DFT results

compound & symmetry & system & theory & distance from the Li atom to its nearest neighbour, Zn (charge +1) [Å] \\
\hline
ZnTe & F-43m, #216 & Li interstitial & HSE06 & 2.75 \\